Computed values

Q: What does DFT-HSE06 give for LiGe3N4 (Aea2)?
A: The computed Eg is 3.94 eV.

Task: estimate the GW (G0W0 from r²SCAN) result for SiC3 (F-43m).
Answer: computed Eg 2.14 eV

Task: estimate the DFT-HSE06 result for SrZrSe3 (strontium zirconium selenide) (Pnma).
Answer: computed Eg 0.75 eV

Task: estimate the DFT-HSE06 result for ZnLa2PbS5 (I4/mcm).
Answer: computed Eg 2.19 eV

Task: estimate the r²SCANh result for La(N3)F2 (P21/m).
Answer: computed Eg 5.33 eV

Task: estimate the DFT-HSE06 result for PbNb2O6 (lead metaniobate) (Pbcn).
Answer: computed Eg 4.00 eV

Q: What does DFT-HSE06 give for SnWO4 (C2/c)?
A: The computed Eg is 3.12 eV.
Measurements on SnWO4 (β (cubic), P213) find a band gap of 2.7 eV (direct, approximate).

Q: What does G0W0 with spin-orbit coupling give for AcBiO4 (Cmc21)?
A: The computed Eg is 2.42 eV.

Q: What does DFT-HSE06 give for InPbCaNaSe4 (Imma)?
A: The computed Eg is 0.27 eV.

Q: What does DFT-r2SCAN give for AlIrGe (F-43m)?
A: The computed Eg is 0.00 eV.

Task: estimate the DFT-HSE06 result for Ga2Ge2S7 (Cmc2_1).
Answer: computed Eg 3.25 eV

Q: What does DFT-HSE06 give for InMgSbTe (R3m)?
A: The computed Eg is 1.20 eV.

Q: What does DFT-PBEsol give for Nb6MgO16 (P1)?
A: The computed Eg is 1.80 eV.

Q: What does DFT-HSE06 give for CuNb3O8 (P-1)?
A: The computed Eg is 1.87 eV.
As measured, CuNb3O8 (P21/c) has a band gap of 1.3 eV (300 K).

Task: estimate the DFT-HSE06 result for Ba3Ir2O9 (P63/mmc).
Answer: computed Eg 2.15 eV

Q: What does DFT-r2SCAN give for Zn2SnSiP4 (I-4)?
A: The computed Eg is 1.47 eV.